Calculated properties

crystal	method	remark	result
one Cs atom on free-standing monolayer 1H-MoS2 with Re in place of one Mo	r²SCAN+rVV10	not checked against measurements; assumes that the spin changes freely	barrier to pass through the sheet from where it lands 13.47 eV; barrier to pass through the sheet from its deepest site 13.53 eV
one Zn atom on free-standing monolayer 1H-MoSe2 with O in place of one Se of the upper face	HSE06+rVV10 on r²SCAN+rVV10 geometries	not checked against measurements	barrier to pass through the sheet from where it lands (from above) 3.27 eV; barrier to pass through the sheet from where it lands (from below) 3.05 eV
single Re atom on freestanding InSe monolayer with one Se vacancy in the top Se layer	rev-vdW-DF2 on r²SCAN+rVV10 geometries	not checked against measurements; a trap on the path costs more to leave; from below, a trap on the path costs more to leave; assumes that the spin changes freely; leaving the opening costs more	barrier to pass through the sheet from where it lands (from above) 0.60 eV; barrier to pass through the sheet from where it lands (from below) 0.84 eV
one Sc atom on defect-free freestanding single-layer 1T-HfSe2	rev-vdW-DF2 on r²SCAN+rVV10 geometries	not checked against measurements	barrier to pass through the sheet from where it lands 2.30 eV
Nb adatom on free-standing O-doped 1H-WSe2 monolayer (one upper-face Se replaced by O)	RPBE on r²SCAN+rVV10 geometries	not checked against measurements; a trap on the path costs more to leave; from below, a trap on the path costs more to leave; the highest hop lies on one face, not in the crossing; assumes that the spin changes freely	barrier to pass through the sheet from where it lands (from above) 0.72 eV; barrier to pass through the sheet from where it lands (from below) 0.36 eV
one N atom on free-standing graphene with a divacancy rebuilt as three pentagons and three heptagons	RPBE-D3(0) on r²SCAN+rVV10 geometries	r2SCAN+rVV10 missed the one such barrier measured; bonds of the sheet break open; only between two bound sites, not for getting free; leaving the opening costs more; partly strain, at r2SCAN+rVV10's lattice constant	barrier to pass through the sheet from where it lands 0.40 eV
one Sc atom on free-standing monolayer 1H-WSe2 with two neighbouring Se vacancies in the upper face	RPBE on r²SCAN+rVV10 geometries	not checked against measurements	barrier to pass through the sheet from where it lands (from above) 3.57 eV; barrier to pass through the sheet from where it lands (from below) 1.15 eV
free-standing graphene with a Stone-Wales defect and one H atom	RPBE-D3(0) on r²SCAN+rVV10 geometries	r2SCAN+rVV10 missed the one such barrier measured; bonds of the sheet break open; the atom probably desorbs more easily than it passes; partly strain, at r2SCAN+rVV10's lattice constant	barrier to pass through the sheet from where it lands 3.12 eV
one Cl atom on free-standing monolayer h-BN, four-atom hole around one B (that B and its three neighbours removed)	rev-vdW-DF2 on r²SCAN+rVV10 geometries	r2SCAN+rVV10 missed the one such barrier measured; bonds of the sheet break open; only between two bound sites, not for getting free; leaving the opening costs more; partly strain, at r2SCAN+rVV10's lattice constant	barrier to pass through the sheet from where it lands 0.83 eV